| Crystal | Space group | Case | Functional | Result |
|---|---|---|---|---|
| orthorhombic perovskite CdSnO₃ | - | Nb at the Sn position (NbSn), on 1 of 8 sublattice sites | r²SCAN | unit-cell parameter a 5.615 Å; b 7.924 Å; c-axis lattice parameter 5.492 Å; average distance from the dopant site to its 6 nearest neighbors 2.006 Å; relative variation of the volume per atom 0.828 % |
| SnGe₁₃ | R3m | - | r²SCAN | unit-cell parameter a 4.062 Å; c-axis lattice parameter 69.66 Å |
| ordered Mg₀.₅Zn₀.₅S | P3m1 | - | HSE06 | unit-cell parameter a 3.924 Å; c-axis lattice parameter 6.389 Å; crystal density 2.997 g/cm3; ⟨d_NN⟩ 2.375 Å; minimum nearest-neighbour distance 2.351 Å |
| Ga₃Al₃P₅As | P2 | - | r²SCAN | unit-cell parameter a 5.501 Å; b 5.499 Å; c-axis lattice parameter 8.697 Å |
| MoPt₂SiGe₂ | Pmc2₁ | - | r²SCAN | unit-cell parameter a 3.546 Å; b 9.415 Å; c-axis lattice parameter 5.589 Å; crystal density 11.74 g/cm3; ⟨d_NN⟩ 2.471 Å; minimum nearest-neighbour distance 2.413 Å |
| Pd₈Cu₂In | C2/m | - | r²SCAN | unit-cell parameter a 13.85 Å; b 3.937 Å; c-axis lattice parameter 6.223 Å; crystal density 11.20 g/cm3; ⟨d_NN⟩ 2.668 Å; β (conventional cell) 107.2 degrees |
| CoCu2 | I4/mmm | - | PBEsol | unit-cell parameter a 2.452 Å; c-axis lattice parameter 11.02 Å; crystal density 9.329 g/cm3; ⟨d_NN⟩ 2.452 Å; minimum nearest-neighbour distance 2.452 Å |
| SnHfGe₂O₇ | C2 | Ga at the Ge position (GaGe), 16.7% Ga doping | HSE06 | unit-cell parameter a 7.157 Å; b 8.729 Å; c-axis lattice parameter 4.892 Å; average distance from the dopant site to its 4 nearest neighbors 1.856 Å; relative variation of the volume per atom -0.514 % |
| FeSn₂ | Fmmm | - | r²SCAN | unit-cell parameter a 5.322 Å; b 9.298 Å; c-axis lattice parameter 9.326 Å |
| In2Ga3Al3P8 | Pm | - | r²SCAN | unit-cell parameter a 6.830 Å; b 3.938 Å; c-axis lattice parameter 13.07 Å |
| Nb₂V₃Al | P6₃/mmc | Ti at the Nb position (Ti_Nb), on 1 of 12 sublattice sites | r²SCAN | unit-cell parameter a 4.909 Å; c-axis lattice parameter 8.721 Å; average distance from the dopant site to its 16 nearest neighbors 2.995 Å; relative variation of the volume per atom -0.083 % |
| Sc₄HfPd₅ | P4/mmm | - | r²SCAN | unit-cell parameter a 3.294 Å; c-axis lattice parameter 16.61 Å; crystal density 8.206 g/cm3; ⟨d_NN⟩ 2.833 Å; minimum nearest-neighbour distance 2.814 Å |
| ThSi2-type YSi₂ | - | Al at the Si position (AlSi), on 1 of 20 sublattice sites | r²SCAN | unit-cell parameter a 3.999 Å; c-axis lattice parameter 14.47 Å; average distance from the dopant site to its 3 nearest neighbors 2.391 Å; relative variation of the volume per atom 0.568 % |
| Co7Cu3 | P-6m2 | Ag substituting for Cu (site 2 of 2), 11.1% Ag | PBEsol | unit-cell parameter a 2.471 Å; c-axis lattice parameter 20.50 Å; average distance from the dopant site to its 12 nearest neighbors 2.546 Å; relative variation of the volume per atom 1.671 % |
| rock-salt GaTe | - | Au at the Ga position (AuGa), on 1 of 16 sublattice sites | r²SCAN | unit-cell parameter a 5.850 Å; average distance from the dopant site to its 6 nearest neighbors 2.925 Å; relative variation of the volume per atom -0.765 % |
| TiTaNi₂Si₂ | Amm2 | - | r²SCAN | unit-cell parameter a 3.230 Å; b 3.930 Å; c-axis lattice parameter 12.80 Å; crystal density 8.220 g/cm3; ⟨d_NN⟩ 2.486 Å; minimum nearest-neighbour distance 2.308 Å |
| AuNiBi | F4̄3m | Al at the Ni position (AlNi), on 1 of 8 sublattice sites | r²SCAN | unit-cell parameter a 6.234 Å; average distance from the dopant site to its 8 nearest neighbors 2.754 Å; relative variation of the volume per atom 1.940 % |
| Mn₂IrCo₂AuAl₂ | P4̄m2 | - | r²SCAN | unit-cell parameter a 4.225 Å; c-axis lattice parameter 6.015 Å; crystal density 10.38 g/cm3; ⟨d_NN⟩ 2.572 Å; average nearest-neighbor distance around Au (CN = 8) 2.628 Å |
| La₃AgSiSe₇ | P6₃ | S at the Se position (SSe) (site 1 of 3), on 1 of 28 sublattice sites | r²SCAN | unit-cell parameter a 10.89 Å; c-axis lattice parameter 6.081 Å; average distance from the impurity site to its closest neighbour 2.110 Å; relative variation of the volume per atom -0.449 % |
| Ga4P2AsSb | P2221 | Te substituting for As, 1 in 4 | r²SCAN | unit-cell parameter a 5.759 Å; b 11.33 Å; c-axis lattice parameter 5.733 Å; average distance from the dopant site to its 4 nearest neighbors 2.676 Å; relative variation of the volume per atom 2.345 % |
| wurtzite CdS | P6₃mc | Fe at the Cd position (FeCd), on 1 of 18 sublattice sites | r²SCAN | unit-cell parameter a 4.144 Å; c-axis lattice parameter 6.739 Å; average distance from the dopant site to its 4 nearest neighbors 2.364 Å; relative variation of the volume per atom -1.371 % |
| layered LiRhO2 | R-3m | Cd substituting for Li, 1 in 13 | r²SCAN | unit-cell parameter a 3.061 Å; c-axis lattice parameter 14.33 Å; average distance from the dopant site to its 6 nearest neighbors 2.265 Å; relative variation of the volume per atom 3.118 % |
| ZrVTe₄ | - | 2D sheet | PBEsol | unit-cell parameter a 3.713 Å; b 6.396 Å; thickness between the outermost atoms 3.668 Å |
| WPt₆Au | P4/mmm | - | r²SCAN | unit-cell parameter a 3.975 Å; c-axis lattice parameter 7.865 Å |